First-principles data

C23H12F3NO6S4 (space group P-1) was studied in rVV10, where its hole mass (harmonic mean over directions) equals 5.407 m_e.
monoclinic Br2GaI (space group C2/m) (cell parameters taken from ScBr2I) was studied in vdW-DF (remark: doubtful), where its hole mass (harmonic mean over directions) equals 2.389 m_e.